Calculated properties

When gaseous SeH(tBu)⁺ (doublet, cation of: (tert-butyl)hydridoselenium) is calculated with ωB97X-D3(BJ), the Se(center)–H(ligand) distance is 1.477 angstrom, the Se(center)–C(ligand) distance is 1.977 angstrom and the angle between the Se–C and Se–H bonds is 97 deg. We ran ωB97X-D3(BJ) on gaseous H2Se⁺ (doublet, cation of: hydrogen selenide) and found that its Se(center)–H(ligand) distance is 1.479 angstrom and its angle between two Se–H bonds is 92 deg. When gaseous SeH(NCO) (name: hydrido(isocyanato)selenium) is calculated with ωB97X-D3(BJ), the Se-H internuclear distance is 1.463 angstrom, the Se-N internuclear distance is 1.836 angstrom and the angle between the Se–H and Se–N bonds is 93 deg.